| formula | symmetry | functional | absorption of a small sphere in water (400 to 700 nm) [μm²/μm³] | absorption of a small sphere in water (700 to 1350 nm) [μm²/μm³] |
|---|---|---|---|---|
| IrCu5Ga2 | Pbam | DFT (r2SCAN) | 17 | 3.7 |